DFT results

InBr3 adsorbed on α-cristobalite SiO2(101) with 4.9 × 10¹⁴ single silanols per cm², associative (non-dissociative) adsorption at 0.61 nm⁻²; r²SCAN+rVV10; shortest In(adsorbate)-O(surface) bond length 2.23 Å; O-H(surf)···Br hydrogen bond length (shortest, H···Br) 2.42 Å; largest change in bromine-indium bond length on adsorption 0.050 Å
Cu2Al3 intermetallic [#164], carbon displaced off-center from the copper lattice site; r²SCAN + defect scattering theory (remark: not checked against measurements; may depend on the cell's size); Δρ0,avg/c in the dilute limit 33.8 μΩ cm per at.%; a-axis residual resistivity per atomic percent in the dilute limit 29.8 μΩ cm per at.%; dilute-limit defect resistivity per at.% for current along c 41.6 μΩ cm per at.%
TiAl3 [I4/mmm], La on Al's site, the lowest of the inequivalent sites, rich limits set by the pure elements or spontaneous vacancies, ignoring other compounds; PBEsol on r²SCAN geometries (remark: not checked against measurements); E_sol(La), Ti-rich, μ_La = E_bulk(La) 1.66 eV; E_sol(La), Al-rich, μ_La = E_bulk(La) 2.20 eV
amorphous WO3 with 4.1 OH per nm² (a model of tungsten's native oxide), reaction OH* + Hacac → acac* + H2O (Hacac = acetylacetone (enol)), 1.46 nm² cell, gas at 10 Pa; transition-state theory on ωB97M-V//r²SCAN+rVV10 (remark: not checked against measurements; one patch of a glass that a learned potential made; other bonds change too; with estimated vibrations); Arrhenius activation energy for desorption of the gaseous product at 250 °C 0.40 eV; log10[k_des(product) (s⁻¹)] at 250 °C 12.6
adsorbed Si atom on C49 HfSi2(021) with Si termination, surface reconstruction not considered; RPBE + transition-state theory with r²SCAN vibrations (remark: the same calculation in r2SCAN missed its lab check on pure metals' adatoms; a lower path may exist; another, rearranged cut of this plane is lower; this ideal face wouldn't be stable in equilibrium); log10 D of the defect itself, not weighted by its concentration, in cm²/s at 300 °C across [100] -11.5
missing O atom with N added, near the boundary of amorphous HfO2 on amorphous InGa3Zn2O8, in the amorphous HfO2, 2.0 Å away from interface 1; HISS (remark: one site in one model; includes a wider rearrangement of the stack; not checked against measurements); E_bind of N (isolated-atom reference, positive = stable against loss of the atom), same charge +1 with and without the atom 4.30 eV
gas-phase reaction InH2(NHtBu) → InH + tBuNH2; r²SCAN-D4//PBE0-D3(BJ) (remark: not checked against measurements); single-step barrier height in enthalpy at 298 K 176.0 kJ mol⁻¹
bare Co(0001) slab, C atom (bonded to H and 2 C, and to 2 Co of the surface) of intact adsorbed acetylacetone (enol), coverage = 1.19/nm2; r²SCAN ΔSCF on r²SCAN+rVV10 geometries (remark: its lab check passed, but had no case like this); C 1s binding energy (referenced to the Fermi level, calibrated to one measured line) 284.51 eV